| Compound | System | Functional | Remark | Ns↑ − Ns↓ in the atom's PAW sphere [electrons] | p spin population ρp inside the atom's PAW sphere [electrons] | d contribution to the atomic spin moment inside the PAW sphere [electrons] |
|---|---|---|---|---|---|---|
| amorphous InGaZnO4 (cooled at 3 K/ps) | Ga atom (neighbours O at 1.83, 1.86 and 1.86 Å; nearest metal Zn at 2.88 Å; 1.87 Å from the defect) with the most spin in its sphere at an O vacancy (charge +1; the missing O was bonded to 1 In, 1 Ga and 2 Zn; nearest metals Ga at 1.9 Å, Zn at 2.0 Å, Zn at 2.3 Å, In at 2.5 Å and Zn at 3.0 Å) | HSE06 on r²SCAN geometries | a learned potential made the glass; this form is never the stable one in HSE06 | 0.073 | 0.086 | 0.015 |